{"formula": "ZrTiS2Se2", "sg": "P3m1", "case": "-4.5% biaxial strain in the (0001) plane, other dimensions held", "xc": "HSE06", "calculated energy band gap [eV]": 0.0}